First-principles data

PBE0-D3(BJ)//ωB97X-D3(BJ) predicts that the gas-phase ion-pair formation e⁻ + Zr(NCO)(OMe)3 → Zr(OMe)3⁺ + NCO⁻ + e⁻ (remark: not checked against measurements) has a thermochemical threshold E$_{th}$(0 K) of 7.64 eV.
PBE0-D3(BJ)//ωB97X-D3(BJ) predicts that the gas-phase dissociative ionization e⁻ + TaF4(NHtBu) → TaF4 + NHtBu⁺ (rearranged) + 2 e⁻ (remark: not checked against measurements) has a thermochemical threshold E$_{th}$(0 K) of 8.88 eV.
r²SCAN-D4//ωB97X-D3(BJ) gives the gas-phase dissociative ionization e⁻ + CH2(SiMe3)2 → (CH3)3SiCH2Si(CH2)(CH3)2⁺ (rearranged) + H + 2 e⁻ (parent molecule: bis(trimethylsilyl)methane) (remark: not checked against measurements) a thermochemical threshold E$_{th}$(0 K) of 10.01 eV.
r²SCAN-D4//ωB97X-D3(BJ) predicts that the fragmentation of an isolated RuF₂(CO)₂ molecule into RuF₂(CO)⁻ and CO upon electron attachment (remark: not checked against measurements; a ground state's spin is unsure) has a thermochemical threshold E$_{th}$(0 K) of -1.09 eV.
PBE0-D3(BJ)//ωB97X-D3(BJ) predicts that the gas-phase dissociative ionization e⁻ + Rh(dmae) → Rh⁺ + dmae + 2 e⁻ (dmae: 2-dimethylaminoethoxo) (remark: not checked against measurements; a ground state's spin is unsure; an atom's spin-orbit lowering may be too small) has a thermochemical threshold E$_{th}$(0 K) of 10.51 eV.
PBE0-D3(BJ)//ωB97X-D3(BJ) gives the gas-phase ion-pair formation e⁻ + CF3CHO → CF2CHO⁺ + F⁻ + e⁻ (parent molecule: trifluoroacetaldehyde) (remark: not checked against measurements) a thermochemical threshold E$_{th}$(0 K) of 10.75 eV.
r²SCAN-D4//ωB97X-D3(BJ) gives the gas-phase dissociative ionization e⁻ + SbCl2(NMe2) → SbCl2 + NMe2⁺ + 2 e⁻ (remark: not checked against measurements; a ground state's spin is unsure; the ion is taken intact, though it has a lower isomer) a thermochemical threshold E$_{th}$(0 K) of 10.79 eV.
PBE0-D3(BJ)//ωB97X-D3(BJ) gives the gas-phase dissociative ionization e⁻ + Mo(dmae) → Mo⁺ + dmae + 2 e⁻ (dmae: 2-dimethylaminoethoxo) (remark: not checked against measurements) a thermochemical threshold E$_{th}$(0 K) of 10.26 eV.
CCSD(T)//ωB97X-D3(BJ) predicts that H atom elimination from HNiPr$_{2}$ upon gas-phase electron capture to leave the NiPr$_{2}$⁻ anion (parent molecule: diisopropylamine) (remark: not checked against measurements) has a thermochemical threshold E$_{th}$(0 K) of 3.16 eV.
r²SCAN-D4//ωB97X-D3(BJ) predicts that the gas-phase dissociative ionization e⁻ + TeMe(SH) → TeMe⁺ + SH + 2 e⁻ (remark: not checked against measurements) has a thermochemical threshold E$_{th}$(0 K) of 10.49 eV.
r²SCAN-D4//ωB97X-D3(BJ) gives the formation of CCl$_{2}$⁻ and neutral CCl$_{2}$ by electron attachment to gas-phase C$_{2}$Cl$_{4}$ (parent molecule: tetrachloroethylene) (remark: not checked against measurements) a thermochemical threshold E$_{th}$(0 K) of 3.11 eV.
r²SCAN-D4//ωB97X-D3(BJ) gives the gas-phase dissociative ionization e⁻ + GaCl(NMe3) → Ga(NMe3) + Cl⁺ + 2 e⁻ (remark: not checked against measurements) a thermochemical threshold E$_{th}$(0 K) of 17.85 eV.
ωB97M-V//ωB97X-D3(BJ) gives the gas-phase dissociative ionization e⁻ + Mg(SH) → Mg + SH⁺ + 2 e⁻ (remark: not checked against measurements) a thermochemical threshold E$_{th}$(0 K) of 12.21 eV.
r²SCAN-D4//ωB97X-D3(BJ) predicts that Br atom elimination from YCl$_{2}$Br upon gas-phase electron capture to leave the YCl$_{2}$⁻ anion (remark: not checked against measurements) has a thermochemical threshold E$_{th}$(0 K) of 3.51 eV.
B2GP-PLYP-D3(BJ)//ωB97X-D3(BJ) gives the gas-phase dissociative electron attachment e⁻ + BCl3(NCMe) → BCl3⁻ + MeCN (NCMe: acetonitrile) (remark: not checked against measurements) a thermochemical threshold E$_{th}$(0 K) of -0.14 eV.
B2GP-PLYP-D3(BJ)//ωB97X-D3(BJ) gives the gas-phase ion-pair formation e⁻ + RuO(OH) → Ru(OH)⁺ + O⁻ + e⁻ (remark: not checked against measurements; a ground state's spin is unsure) a thermochemical threshold E$_{th}$(0 K) of 11.78 eV.
r²SCAN-D4//ωB97X-D3(BJ) gives the gas-phase ion-pair formation e⁻ + TaCl4(NMe2) → TaCl3(NMe2)⁺ + Cl⁻ + e⁻ (remark: not checked against measurements) a thermochemical threshold E$_{th}$(0 K) of 6.63 eV.
PBE0-D3(BJ)//ωB97X-D3(BJ) predicts that the gas-phase dissociative ionization e⁻ + Hdmpd → CH3CCHC(CH2)CH3 + CH3⁺ + 2 e⁻ (parent molecule: 2,4-dimethyl-1,3-pentadiene) has a thermochemical threshold E$_{th}$(0 K) of 13.94 eV.
ωB97M-V//ωB97X-D3(BJ) predicts that the gas-phase dissociative electron attachment e⁻ + HiPr-fmd → CH3CHNCHNHCH(CH3)2 + CH3⁻ (parent molecule: N,N'-diisopropylformamidine) (remark: not checked against measurements) has a thermochemical threshold E$_{th}$(0 K) of 3.21 eV.
PBE0-D3(BJ)//ωB97X-D3(BJ) gives the gas-phase dissociative electron attachment e⁻ + MoCp(NO) → Mo(NO) + Cp⁻ (remark: not checked against measurements; a ground state's spin is unsure) a thermochemical threshold E$_{th}$(0 K) of 1.77 eV.
PBE0-D3(BJ)//ωB97X-D3(BJ) gives the gas-phase dissociative ionization e⁻ + HfCpCl3 → HfCl3⁺ + Cp + 2 e⁻ (remark: not checked against measurements) a thermochemical threshold E$_{th}$(0 K) of 12.19 eV.
r²SCAN-D4//ωB97X-D3(BJ) gives the gas-phase ion-pair formation e⁻ + nBu → 1-C4H8⁺ + H⁻ + e⁻ (parent molecule: butyl radical) (remark: not checked against measurements) a thermochemical threshold E$_{th}$(0 K) of 10.05 eV.
ωB97M-V//ωB97X-D3(BJ) gives the polar dissociation of an isolated MoClBr molecule to MoBr⁺ and Cl⁻ by electron impact (remark: not checked against measurements) a thermochemical threshold E$_{th}$(0 K) of 8.27 eV.
B2GP-PLYP-D3(BJ)//ωB97X-D3(BJ) predicts that the gas-phase dissociative ionization e⁻ + AlMe3(PH3) → AlMe2(PH3)⁺ + CH3 + 2 e⁻ (remark: not checked against measurements) has a thermochemical threshold E$_{th}$(0 K) of 8.65 eV.
ωB97M-V//ωB97X-D3(BJ) predicts that the appearance of I⁺ from gaseous InH$_{2}$I under electron impact (co-products: InH$_{2}$ + 2 e⁻) (remark: not checked against measurements) has a thermochemical threshold E$_{th}$(0 K) of 13.32 eV.
r²SCAN-D4//ωB97X-D3(BJ) gives the gas-phase dissociative ionization e⁻ + Si(O)MeCl → SiMeCl + O⁺ + 2 e⁻ (remark: not checked against measurements) a thermochemical threshold E$_{th}$(0 K) of 19.99 eV.
r²SCAN-D4//ωB97X-D3(BJ) gives the dissociation of an isolated SiHF molecule into SiH and F⁻ upon capture of a free electron (remark: not checked against measurements) a thermochemical threshold E$_{th}$(0 K) of 2.76 eV.
CCSD(T)//ωB97X-D3(BJ) predicts that gas-phase dissociative attachment (e + RuH(CO) → CO + RuH⁻) (remark: not checked against measurements) has a thermochemical threshold E$_{th}$(0 K) of 1.43 eV.
r²SCAN-D4//ωB97X-D3(BJ) gives the dissociation of an isolated GaClBr$_{2}$ molecule into GaBr$_{2}$ and Cl⁻ upon capture of a free electron (remark: not checked against measurements) a thermochemical threshold E$_{th}$(0 K) of 0.43 eV.
ωB97M-V//ωB97X-D3(BJ) gives the gas-phase reaction e + SiCl$_{3}$(OCH$_{2}$CF$_{3}$) → SiCl$_{3}$ + OCH$_{2}$CF$_{3}$⁺ + 2e with rearrangement of the cation (remark: not checked against measurements) a thermochemical threshold E$_{th}$(0 K) of 12.83 eV.
B2GP-PLYP-D3(BJ)//ωB97X-D3(BJ) gives the gas-phase dissociative ionization e⁻ + SiCl2(thf) → SiCl(thf)⁺ + Cl + 2 e⁻ (thf: tetrahydrofuran) (remark: not checked against measurements) a thermochemical threshold E$_{th}$(0 K) of 9.94 eV.
ωB97M-V//ωB97X-D3(BJ) gives Br atom elimination from SiFClBr$_{2}$ upon gas-phase electron capture to leave the SiFClBr⁻ anion (remark: not checked against measurements) a thermochemical threshold E$_{th}$(0 K) of 0.97 eV.